Relaxed structures from a DFT study of these cases:
- a regular C-C bond with added H and OH near the interface of SiO2 on the polar faces of 4H-SiC (model 4)
- a regular C-C bond near the interface of SiO2 on the polar faces of 4H-SiC (model 4)

They can include metastable forms and reference structures, such as a clean host or a free molecule. Learned potentials proposed many of the starting structures, and made any amorphous part.

A periodic cell (C92H10O63Si118, charge +1, net moment 1 μB), relaxed in r2SCAN:
283
Lattice="11.0972 0 0 -0.4268 11.089 0 -0.2095 -0.4619 25.8273" pbc="T T T"
C 8.885 4.118 0.646
C 10.213 9.21 0.554
C 1.644 0.39 0.71
C 9.737 1.12 0.717
C 6.712 1.915 0.688
C 0.762 3.326 0.71
C 7.175 9.961 0.682
C 4.179 10.663 0.741
C 3.768 2.572 0.829
C 5.921 4.713 0.81
C 2.945 5.531 0.778
C -0.044 6.276 0.762
C 8.045 7.029 0.79
C 5.069 7.734 0.826
C 2.182 8.558 0.764
Si 6.314 0.15 1.252
Si 0.351 1.605 1.341
Si 8.45 2.369 1.295
Si 10.594 4.566 1.339
Si 1.679 6.785 1.302
Si 9.768 7.517 1.306
Si 0.803 9.745 1.308
Si 8.919 10.456 1.252
Si 3.348 0.839 1.373
Si 2.478 3.814 1.353
Si 7.627 5.302 1.37
Si 4.644 6.004 1.36
Si 6.769 8.236 1.379
Si 5.444 3.054 1.514
Si 3.841 8.97 1.512
C 6.348 0.128 3.196
C 0.362 1.597 3.234
C 8.469 2.348 3.212
C 10.602 4.555 3.237
C 1.662 6.788 3.221
C 9.764 7.522 3.217
C 0.795 9.724 3.216
C 8.91 10.459 3.181
C 3.354 0.846 3.267
C 2.49 3.811 3.257
C 7.623 5.293 3.263
C 4.654 6.016 3.266
C 6.774 8.255 3.266
C 3.809 8.985 3.349
C 5.475 3.059 3.351
Si 9.748 1.102 3.833
Si -0.054 6.289 3.842
Si 10.182 9.237 3.843
Si 7.2 9.985 3.841
Si 1.641 0.362 3.862
Si 6.778 1.832 3.881
Si 3.758 2.573 3.908
Si 0.783 3.322 3.865
Si 8.902 4.061 3.868
Si 5.923 4.798 3.908
Si 2.931 5.54 3.862
Si 8.06 7.023 3.868
Si 5.084 7.742 3.911
Si 2.075 8.497 3.879
Si 4.228 10.726 3.891
C 9.747 1.102 5.739
C -0.059 6.282 5.741
C 10.18 9.242 5.74
C 7.196 9.985 5.746
C 1.644 0.365 5.758
C 6.775 1.838 5.777
C 3.774 2.578 5.789
C 0.785 3.318 5.758
C 8.902 4.056 5.761
C 5.922 4.799 5.789
C 2.928 5.54 5.757
C 8.052 7.02 5.761
C 5.071 7.754 5.79
C 2.07 8.5 5.766
C 4.22 10.725 5.78
Si 8.051 0.609 6.396
Si 5.067 1.352 6.414
Si 2.066 2.094 6.396
Si 10.178 2.822 6.386
Si 7.202 3.564 6.404
Si 4.208 4.306 6.393
Si 1.217 5.046 6.372
Si 9.332 5.784 6.378
Si 6.345 6.524 6.404
Si 3.354 7.263 6.391
Si 0.36 8.008 6.378
Si 8.472 8.751 6.374
Si 5.495 9.488 6.402
Si 2.505 10.227 6.388
Si 10.603 10.966 6.372
C -0.066 -0.116 8.269
C 8.046 0.611 8.302
C 5.068 1.349 8.322
C 2.074 2.104 8.296
C 10.176 2.82 8.295
C 7.203 3.566 8.309
C 4.213 4.302 8.287
C 1.217 5.044 8.265
C 9.326 5.784 8.277
C 6.332 6.525 8.296
C 3.352 7.26 8.287
C 0.358 8.009 8.279
C 8.466 8.754 8.272
C 5.49 9.489 8.31
C 2.505 10.227 8.287
Si 1.645 0.376 8.883
Si 9.747 1.094 8.923
Si 6.778 1.845 8.937
Si 3.788 2.585 8.917
Si 0.78 3.332 8.906
Si 8.913 4.063 8.922
Si 5.916 4.797 8.907
Si 2.925 5.525 8.886
Si -0.061 6.273 8.881
Si 8.04 7.024 8.881
Si 5.053 7.763 8.918
Si 2.074 8.497 8.892
Si 10.171 9.254 8.881
Si 7.198 9.982 8.931
Si 4.205 10.711 8.939
C 1.643 0.386 10.755
C 9.738 1.087 10.832
C 3.802 2.582 10.834
C 0.77 3.332 10.807
C 8.917 4.07 10.833
C 5.916 4.799 10.809
C 2.926 5.504 10.769
C -0.056 6.273 10.763
C 8.035 7.031 10.752
C 5.045 7.765 10.82
C 2.072 8.491 10.778
C 10.172 9.26 10.763
C 7.193 9.987 10.841
C 6.785 1.849 10.853
C 4.199 10.709 10.862
Si 9.758 7.522 11.321
Si 0.792 9.745 11.348
Si 3.33 0.862 11.428
Si 0.348 1.596 11.403
Si 5.515 3.083 11.431
Si 2.481 3.78 11.414
Si 7.631 5.315 11.402
Si 4.615 6.031 11.4
Si 1.659 6.748 11.368
Si 6.765 8.259 11.429
Si 6.341 0.125 11.488
Si 8.504 2.349 11.482
Si 10.614 4.589 11.484
Si 3.748 8.977 11.485
Si 8.901 10.445 11.507
C 9.767 7.524 13.139
C 1.704 6.68 13.222
C 0.811 9.757 13.191
C 0.328 1.586 13.265
H 4.362 2.725 13.325
C 2.467 3.639 13.332
C 7.646 5.356 13.28
C 4.599 6.023 13.276
C 6.769 8.253 13.325
C 6.334 0.149 13.396
C 3.257 0.954 13.352
C 8.559 2.365 13.403
C 5.716 3.141 13.42
C 10.617 4.63 13.497
C 3.722 8.99 13.461
C 8.902 10.407 13.541
Si 8.132 7.066 13.826
Si 1.563 0.341 13.883
C 3.276 2.42 13.851
Si 5.955 4.932 13.891
Si 2.926 5.438 13.897
Si -0.002 6.485 13.948
Si 5.072 7.73 13.94
Si 1.893 8.419 13.945
Si 9.788 1.082 14.004
Si 6.918 1.823 14.027
Si 0.723 3.277 13.975
Si 8.87 4.144 14.028
Si 10.331 9.095 13.952
Si 4.163 10.766 14.009
Si 7.12 9.939 14.075
H 5.214 3.024 14.413
O 3.568 2.432 15.201
C 0.368 8.015 15.169
O 8.442 7.016 15.44
O 1.408 0.392 15.523
O 5.734 4.979 15.515
O 2.854 5.338 15.532
O 10.007 1.18 15.642
O 0.79 3.004 15.612
H 3.239 3.239 15.626
O 8.592 4.384 15.646
O 5.342 7.542 15.557
O 4.226 10.652 15.639
O 7.025 1.904 15.652
O 6.751 9.872 15.699
Si 0.412 1.51 16.198
H 0.369 8.069 16.25
Si 8.467 5.783 16.503
Si 5.631 6.263 16.531
Si 5.437 10.213 16.637
Si 2.916 5.507 17.15
Si 6.766 1.847 17.252
O 7.063 6.085 17.32
O 9.807 5.756 17.388
O 1.46 6.111 17.523
O 4.315 6.288 17.482
O 6.231 0.374 17.577
O 5.587 2.906 17.554
O 0.545 1.458 17.776
O 4.881 9.181 17.773
O 3.233 4.098 17.88
O 8.052 2.004 18.231
Si -0.009 6.221 18.244
Si 4.515 3.425 18.647
O -0.337 7.774 18.576
O 10.508 10.388 19.163
Si 0.248 0.879 19.255
Si 4.593 9.603 19.332
O 3.804 2.254 19.446
O 3.943 -0.288 19.466
O 0.066 5.237 19.544
Si -0.004 8.956 19.635
O 5.409 4.32 19.676
Si 8.517 1.971 19.805
O 1.598 9.006 19.764
O 10.137 1.786 19.851
O 5.978 9.993 20.005
O 1.614 0.955 20.115
Si 3.232 0.964 20.188
O 2.26 6.465 20.225
O 4.044 8.348 20.202
O 7.934 3.385 20.388
Si 2.539 8.016 20.633
O 7.961 0.764 20.744
Si 1.098 5.449 20.762
Si 6.452 3.892 20.862
O 8.273 9.281 20.941
O -0.507 8.48 21.099
Si 7.078 10.344 21.094
O 1.828 4.149 21.4
O 5.817 2.594 21.581
O 8.577 6.749 21.723
O 3.664 1.087 21.753
Si 9.162 8.256 21.804
O 6.546 5.14 21.878
O 0.403 6.17 22.033
O 2.15 8.205 22.209
Si 4.59 2.163 22.518
O 6.555 10.07 22.605
Si 7.493 6.108 22.752
O 3.81 3.516 22.946
Si 2.461 4.367 22.901
Si 1.394 7.017 23.035
O 2.621 5.947 23.303
O 6.636 7.377 23.376
O 9.189 8.557 23.41
Si 6.248 8.944 23.736
O 5.216 1.538 23.883
O 8.24 5.179 23.893
O 4.64 9.032 23.95
O 7.66 2.551 24.048
O 2.972 -0.34 24.142
O 0.984 1.426 24.108
O 10.128 3.267 24.092
O 1.491 3.914 24.084
O -0.012 10.05 24.073
O 0.332 7.458 24.177
Si 10.378 8.674 24.516
Si 8.657 3.735 24.578
Si 1.472 0.002 24.678
Si 0.476 2.845 24.689
Si 6.278 2.276 24.861
Si 3.467 9.627 24.874
O 7.041 9.464 25.055
O 5.743 3.835 25.219
O 2.452 8.33 25.202
H 9.534 0.67 25.444
H 2.772 5.078 25.515
H -0.257 5.796 25.494
H 7.795 6.568 25.527
H 3.625 2.122 25.563
H 4.8 7.278 25.56

A periodic cell (C92H10O63Si118, charge +1, net moment 1 μB), relaxed in r2SCAN:
283
Lattice="11.0972 0 0 -0.4268 11.089 0 -0.2095 -0.4619 25.8273" pbc="T T T"
C 8.879 4.112 0.639
C 10.216 9.209 0.555
C 1.644 0.387 0.703
C 9.736 1.119 0.709
C 6.707 1.912 0.683
C 0.758 3.324 0.701
C 7.173 9.961 0.673
C 4.178 10.661 0.737
C 3.765 2.571 0.821
C 5.918 4.707 0.795
C 2.944 5.529 0.768
C -0.047 6.272 0.753
C 8.045 7.029 0.782
C 5.067 7.731 0.818
C 2.181 8.555 0.76
Si 8.919 10.457 1.249
Si 6.31 0.153 1.253
Si 0.348 1.605 1.334
Si 8.445 2.368 1.288
Si 2.472 3.813 1.343
Si 10.588 4.563 1.33
Si 1.674 6.784 1.296
Si 9.768 7.518 1.302
Si 0.799 9.747 1.308
Si 3.344 0.839 1.368
Si 7.625 5.302 1.36
Si 4.64 6.004 1.354
Si 6.767 8.237 1.371
Si 5.44 3.052 1.508
Si 3.84 8.971 1.51
C 6.351 0.127 3.191
C 0.366 1.595 3.226
C 8.472 2.346 3.204
C 2.492 3.81 3.246
C 10.604 4.554 3.227
C 1.664 6.787 3.211
C 9.767 7.521 3.21
C 0.798 9.723 3.211
C 8.913 10.459 3.174
C 3.357 0.845 3.259
C 5.478 3.058 3.342
C 7.625 5.292 3.252
C 4.658 6.015 3.256
C 6.778 8.255 3.256
C 3.813 8.985 3.343
Si 9.753 1.101 3.831
Si -0.05 6.286 3.839
Si 10.187 9.234 3.841
Si 7.205 9.982 3.841
Si 1.647 0.36 3.86
Si 6.783 1.831 3.878
Si 3.763 2.571 3.905
Si 0.786 3.32 3.861
Si 8.906 4.057 3.863
Si 5.928 4.795 3.904
Si 2.936 5.537 3.857
Si 8.065 7.02 3.864
Si 5.09 7.739 3.909
Si 2.08 8.494 3.878
Si 4.233 10.725 3.891
C 1.651 0.366 5.749
C 9.754 1.104 5.729
C 0.791 3.32 5.747
C 2.935 5.542 5.745
C -0.054 6.284 5.733
C 10.186 9.243 5.732
C 7.201 9.985 5.739
C 6.783 1.839 5.767
C 3.781 2.579 5.779
C 8.908 4.058 5.75
C 5.929 4.801 5.779
C 8.059 7.021 5.752
C 5.078 7.756 5.782
C 2.077 8.501 5.759
C 4.227 10.726 5.772
Si 8.059 0.609 6.394
Si 5.076 1.352 6.412
Si 2.075 2.095 6.391
Si 10.185 2.823 6.385
Si 7.211 3.564 6.403
Si 4.216 4.307 6.39
Si 1.225 5.047 6.369
Si 9.339 5.783 6.377
Si 6.354 6.525 6.404
Si 3.364 7.262 6.389
Si 0.368 8.008 6.377
Si 8.479 8.751 6.374
Si 5.503 9.488 6.405
Si 2.514 10.227 6.387
Si 10.61 10.967 6.37
C -0.057 -0.112 8.258
C 8.056 0.612 8.288
C 5.081 1.351 8.309
C 2.085 2.108 8.28
C 10.185 2.824 8.285
C 7.213 3.568 8.298
C 4.224 4.305 8.273
C 1.228 5.049 8.254
C 9.335 5.787 8.269
C 6.342 6.531 8.286
C 3.364 7.26 8.278
C 0.368 8.014 8.269
C 8.473 8.756 8.266
C 5.499 9.492 8.309
C 2.516 10.23 8.277
Si 1.655 0.382 8.875
Si 9.753 1.099 8.925
Si 6.791 1.846 8.938
Si 3.802 2.589 8.909
Si 0.791 3.337 8.901
Si 8.921 4.065 8.926
Si 5.926 4.803 8.908
Si 2.937 5.526 8.886
Si -0.051 6.278 8.88
Si 8.048 7.027 8.884
Si 5.063 7.766 8.925
Si 2.087 8.498 8.889
Si 10.177 9.259 8.88
Si 7.208 9.987 8.938
Si 4.214 10.718 8.946
C 1.657 0.39 10.737
C 8.046 7.034 10.748
C 9.749 1.092 10.822
C 6.804 1.85 10.83
C 3.821 2.586 10.8
C 0.787 3.339 10.789
C 8.93 4.073 10.827
C 5.931 4.804 10.787
C 2.943 5.502 10.764
C -0.04 6.279 10.751
C 5.057 7.769 10.822
C 2.093 8.489 10.763
C 10.181 9.266 10.751
C 7.206 9.994 10.841
C 4.208 10.72 10.867
Si 9.77 7.528 11.32
Si 0.807 9.744 11.324
Si 3.338 0.89 11.417
Si 0.358 1.604 11.388
Si 2.506 3.769 11.398
Si 7.636 5.315 11.409
Si 4.634 6.026 11.408
Si 1.676 6.747 11.367
Si 6.779 8.266 11.435
Si 6.356 0.143 11.497
Si 8.512 2.351 11.497
Si 5.536 3.084 11.452
Si 10.628 4.595 11.476
Si 3.761 8.986 11.494
Si 8.915 10.457 11.524
C 9.78 7.532 13.132
C 0.839 9.752 13.146
C 0.347 1.599 13.224
C 1.728 6.677 13.215
C 5.71 3.135 13.345
C 2.548 3.609 13.312
C 7.648 5.35 13.284
C 4.615 6.013 13.281
C 6.784 8.262 13.323
C 6.343 0.171 13.4
C 3.292 1.034 13.351
C 8.564 2.368 13.415
C 10.645 4.641 13.459
C 3.738 9.002 13.471
C 8.922 10.426 13.549
H 4.761 2.865 13.826
Si 8.142 7.064 13.823
Si 1.53 0.329 13.865
C 3.176 2.401 13.893
Si 5.952 4.871 13.909
Si 2.947 5.432 13.922
Si 0.017 6.493 13.937
Si 5.093 7.722 13.944
Si 1.91 8.423 13.938
Si 10.352 9.111 13.949
Si 0.717 3.269 13.98
Si 8.894 4.141 14.025
Si 4.181 10.784 14.022
Si 9.837 1.11 14.071
Si 6.896 1.878 14.052
Si 7.135 9.957 14.081
H 3.341 2.455 14.98
C 0.388 8.026 15.153
O 8.46 7.03 15.435
O 1.317 0.216 15.45
O 5.731 4.95 15.529
O 2.864 5.374 15.544
O 10.171 1.251 15.632
O 0.749 3.081 15.579
O 8.628 4.403 15.638
O 5.373 7.528 15.552
O 4.243 10.723 15.647
O 7.018 1.939 15.681
O 6.745 9.882 15.697
H 0.391 8.09 16.234
Si 0.715 1.542 16.332
Si 8.493 5.794 16.496
Si 5.651 6.247 16.526
Si 5.447 10.253 16.644
O 2.332 1.767 16.902
Si 2.932 5.53 17.157
Si 6.778 1.881 17.287
O 7.086 6.079 17.311
H 2.402 2.59 17.397
O 9.829 5.787 17.386
O 1.478 6.146 17.533
O 4.342 6.296 17.483
O 6.275 0.39 17.601
O 5.568 2.917 17.579
O 0.08 1.414 17.823
O 4.857 9.212 17.755
O 3.228 4.166 17.983
Si 0.008 6.241 18.248
O 8.027 2.067 18.313
O -0.325 7.786 18.61
Si 4.529 3.457 18.688
Si 0.138 0.883 19.312
Si 4.583 9.617 19.318
O 10.439 10.376 19.307
O 3.957 -0.257 19.474
O 3.823 2.303 19.516
O 0.079 5.241 19.541
O 5.436 4.353 19.703
Si -0.024 8.957 19.692
O 1.578 9.044 19.818
Si 8.485 1.991 19.888
O 1.589 0.995 20.041
O 5.992 9.933 19.985
O 10.087 1.774 20.061
Si 3.199 0.986 20.163
O 2.252 6.488 20.24
O 4.026 8.366 20.194
O 7.92 3.403 20.499
Si 2.531 8.037 20.647
O 7.859 0.775 20.778
Si 1.105 5.45 20.759
Si 6.428 3.904 20.916
O 8.281 9.305 20.983
O 10.583 8.423 21.146
Si 7.052 10.335 21.093
O 1.853 4.157 21.395
O 5.76 2.612 21.615
O 8.534 6.75 21.741
O 3.602 1.081 21.753
Si 9.142 8.248 21.826
O 6.49 5.144 21.948
O 0.411 6.142 22.051
O 2.155 8.205 22.232
Si 4.534 2.141 22.527
O 6.513 10.049 22.601
Si 7.47 6.104 22.782
Si 2.441 4.37 22.91
O 3.755 3.475 23.023
Si 1.396 7.008 23.037
O 2.628 5.947 23.323
O 6.628 7.368 23.435
O 9.169 8.539 23.439
Si 6.234 8.938 23.74
O 5.188 1.51 23.888
O 8.242 5.171 23.908
O 7.636 2.541 24.042
O 4.628 9.007 23.965
O 2.966 -0.351 24.137
O 1.01 1.436 24.104
O 10.1 3.214 24.091
O 1.424 3.956 24.075
O -0.029 10.057 24.074
O 0.334 7.459 24.182
Si 10.378 8.67 24.513
Si 8.642 3.717 24.568
Si 1.469 0.001 24.667
Si 0.463 2.843 24.676
Si 6.255 2.261 24.845
Si 3.459 9.622 24.87
O 7.023 9.498 25.053
O 5.733 3.828 25.213
O 2.442 8.329 25.209
H 9.532 0.666 25.436
H 2.771 5.08 25.504
H -0.258 5.795 25.485
H 7.801 6.568 25.519
H 3.622 2.12 25.554
H 4.797 7.276 25.553

A periodic cell (C92H10O63Si118, charge -1, net moment 1 μB), relaxed in r2SCAN:
283
Lattice="11.0972 0 0 -0.4268 11.089 0 -0.2095 -0.4619 25.8273" pbc="T T T"
C 8.881 4.111 0.641
C 10.215 9.209 0.557
C 1.645 0.387 0.706
C 9.737 1.117 0.712
C 6.707 1.909 0.681
C 0.76 3.323 0.703
C 7.173 9.962 0.683
C 4.178 10.659 0.739
C 3.767 2.569 0.823
C 5.918 4.709 0.802
C 2.945 5.528 0.77
C -0.045 6.272 0.756
C 8.046 7.027 0.785
C 5.069 7.731 0.82
C 2.179 8.554 0.768
Si 6.312 0.147 1.257
Si 0.351 1.603 1.339
Si 8.447 2.364 1.292
Si 2.478 3.811 1.349
Si 10.592 4.562 1.335
Si 1.679 6.781 1.302
Si 9.77 7.514 1.307
Si 0.804 9.742 1.313
Si 8.919 10.453 1.255
Si 3.348 0.837 1.373
Si 7.626 5.298 1.365
Si 4.644 6 1.357
Si 6.77 8.234 1.376
Si 5.444 3.051 1.511
Si 3.841 8.965 1.513
C 6.351 0.127 3.193
C 0.367 1.596 3.227
C 8.472 2.345 3.204
C 2.494 3.81 3.248
C 10.606 4.554 3.228
C 1.666 6.786 3.215
C 9.769 7.521 3.212
C 0.8 9.723 3.213
C 8.915 10.458 3.176
C 3.359 0.844 3.261
C 5.48 3.058 3.343
C 7.627 5.291 3.254
C 4.659 6.015 3.258
C 6.78 8.254 3.258
C 3.814 8.984 3.344
Si 9.754 1.102 3.835
Si -0.049 6.287 3.843
Si 10.188 9.236 3.845
Si 7.205 9.984 3.843
Si 1.647 0.361 3.865
Si 6.783 1.831 3.883
Si 3.764 2.572 3.908
Si 0.788 3.322 3.865
Si 8.907 4.059 3.867
Si 5.929 4.797 3.907
Si 2.937 5.539 3.862
Si 8.066 7.022 3.867
Si 5.09 7.741 3.911
Si 2.081 8.495 3.881
Si 4.233 10.725 3.894
C 1.655 0.366 5.75
C 9.758 1.103 5.729
C 0.795 3.319 5.748
C 2.939 5.54 5.746
C -0.05 6.282 5.733
C 10.19 9.242 5.733
C 7.205 9.985 5.737
C 6.786 1.837 5.768
C 3.784 2.577 5.779
C 8.912 4.056 5.751
C 5.933 4.8 5.779
C 8.063 7.019 5.751
C 5.082 7.755 5.78
C 2.08 8.5 5.758
C 4.231 10.725 5.772
Si 8.063 0.609 6.396
Si 5.078 1.353 6.417
Si 2.078 2.096 6.397
Si 10.188 2.824 6.389
Si 7.213 3.564 6.405
Si 4.219 4.306 6.394
Si 1.228 5.047 6.373
Si 9.342 5.783 6.38
Si 6.356 6.525 6.405
Si 3.366 7.263 6.391
Si 0.371 8.008 6.38
Si 8.482 8.751 6.376
Si 5.506 9.488 6.406
Si 2.517 10.228 6.391
Si 10.614 10.968 6.374
C -0.05 -0.113 8.259
C 8.064 0.611 8.286
C 5.084 1.35 8.31
C 2.09 2.107 8.281
C 10.192 2.823 8.286
C 7.218 3.567 8.296
C 4.229 4.302 8.273
C 1.233 5.047 8.253
C 9.34 5.785 8.268
C 6.348 6.529 8.282
C 3.369 7.26 8.275
C 0.373 8.012 8.268
C 8.479 8.754 8.263
C 5.505 9.491 8.305
C 2.522 10.229 8.276
Si 1.664 0.381 8.886
Si 9.762 1.097 8.93
Si 6.797 1.843 8.939
Si 3.805 2.586 8.925
Si 0.8 3.335 8.912
Si 8.927 4.062 8.929
Si 5.932 4.801 8.909
Si 2.943 5.524 8.89
Si -0.045 6.275 8.883
Si 8.054 7.024 8.884
Si 5.069 7.764 8.924
Si 2.093 8.497 8.89
Si 10.185 9.257 8.882
Si 7.216 9.986 8.937
Si 4.221 10.716 8.949
C 1.67 0.39 10.74
C -0.037 6.277 10.749
C 8.052 7.032 10.745
C 10.188 9.264 10.747
C 9.759 1.092 10.821
C 6.812 1.847 10.822
C 3.826 2.585 10.812
C 0.797 3.341 10.792
C 8.934 4.072 10.825
C 5.936 4.805 10.78
C 2.948 5.505 10.758
C 5.065 7.768 10.815
C 2.097 8.49 10.759
C 7.216 9.993 10.835
C 4.218 10.716 10.858
Si 9.777 7.526 11.318
Si 0.814 9.746 11.33
Si 0.374 1.603 11.399
Si 2.517 3.774 11.433
Si 7.639 5.312 11.409
Si 4.64 6.025 11.404
Si 1.682 6.746 11.363
Si 6.786 8.266 11.43
Si 6.365 0.14 11.493
Si 3.355 0.884 11.451
Si 8.519 2.347 11.497
Si 5.545 3.082 11.456
Si 10.635 4.59 11.486
Si 3.769 8.985 11.489
Si 8.926 10.457 11.521
C 9.778 7.528 13.128
C 0.829 9.741 13.148
C 0.364 1.597 13.227
C 1.728 6.678 13.205
C 5.713 3.132 13.328
C 2.512 3.642 13.33
C 7.644 5.351 13.284
C 4.624 6.021 13.275
C 6.791 8.265 13.317
C 6.361 0.167 13.394
C 3.286 0.976 13.361
C 8.57 2.365 13.412
C 10.633 4.636 13.465
C 3.746 8.998 13.459
C 8.933 10.424 13.539
H 4.715 2.842 13.741
Si 8.143 7.061 13.811
Si 1.578 0.332 13.86
Si 5.944 4.858 13.892
Si 2.949 5.419 13.894
Si 0.016 6.482 13.924
Si 5.096 7.725 13.928
Si 1.907 8.423 13.923
Si 10.356 9.108 13.935
Si 6.891 1.886 14.03
C 3.17 2.394 13.956
Si 0.758 3.279 13.975
Si 8.896 4.141 14.014
Si 4.178 10.798 13.991
Si 9.857 1.114 14.057
Si 7.148 9.964 14.065
H 3.255 2.42 15.043
C 0.386 8.016 15.145
O 8.456 7.035 15.429
O 1.327 0.222 15.452
O 5.735 4.951 15.521
O 2.872 5.411 15.531
O 5.377 7.537 15.545
O 10.167 1.238 15.623
O 0.75 3.08 15.585
O 8.629 4.403 15.637
O 4.255 10.714 15.626
O 7.014 1.943 15.671
O 6.764 9.883 15.692
H 0.391 8.084 16.226
Si 0.713 1.541 16.33
Si 8.491 5.795 16.48
Si 5.655 6.25 16.506
Si 5.455 10.253 16.616
O 2.284 1.736 17.006
Si 2.94 5.541 17.133
Si 6.777 1.877 17.268
O 7.087 6.082 17.305
O 9.822 5.799 17.387
H 2.34 2.581 17.458
O 1.487 6.156 17.538
O 4.352 6.301 17.479
O 6.275 0.386 17.59
O 5.573 2.915 17.585
O 4.863 9.22 17.746
O 0.003 1.412 17.811
O 3.23 4.183 17.977
Si 0.012 6.249 18.232
O 8.016 2.062 18.315
O -0.321 7.793 18.615
Si 4.526 3.468 18.672
Si 0.124 0.896 19.292
Si 4.581 9.635 19.299
O 10.431 10.383 19.321
O 3.953 -0.241 19.461
O 3.823 2.329 19.528
O 0.081 5.256 19.536
O 5.434 4.362 19.697
Si -0.028 8.965 19.692
O 1.574 9.058 19.827
Si 8.481 1.991 19.883
O 1.578 1.011 20.027
O 5.984 9.945 19.987
Si 3.188 1.003 20.142
O 10.08 1.777 20.075
O 2.26 6.5 20.243
O 4.024 8.387 20.186
O 7.915 3.404 20.498
Si 2.533 8.051 20.645
O 7.857 0.777 20.785
Si 1.108 5.463 20.75
Si 6.422 3.908 20.907
O 8.27 9.3 20.983
O 10.579 8.43 21.148
Si 7.046 10.337 21.094
O 1.85 4.166 21.388
O 5.755 2.62 21.613
O 3.594 1.087 21.739
O 8.538 6.75 21.747
Si 9.141 8.252 21.83
O 6.49 5.149 21.942
O 0.415 6.153 22.045
O 2.161 8.211 22.233
Si 4.527 2.142 22.52
O 6.511 10.049 22.603
Si 7.47 6.102 22.784
Si 2.433 4.372 22.906
O 3.746 3.476 23.015
Si 1.398 7.016 23.038
O 2.626 5.948 23.32
O 6.626 7.368 23.429
O 9.169 8.546 23.44
Si 6.231 8.94 23.747
O 5.185 1.515 23.88
O 8.241 5.165 23.904
O 7.634 2.539 24.041
O 4.625 9.01 23.961
O 2.966 -0.353 24.139
O 1.014 1.436 24.106
O 10.098 3.206 24.093
O 1.413 3.956 24.065
O -0.029 10.061 24.075
O 0.33 7.464 24.176
Si 10.376 8.675 24.522
Si 8.64 3.711 24.577
Si 1.471 0.001 24.676
Si 0.461 2.841 24.684
Si 6.251 2.261 24.849
Si 3.458 9.62 24.878
O 7.023 9.491 25.055
O 5.73 3.826 25.211
O 2.444 8.326 25.206
H 9.534 0.664 25.44
H 2.773 5.078 25.507
H -0.257 5.794 25.488
H 7.802 6.569 25.522
H 3.622 2.119 25.557
H 4.798 7.275 25.556
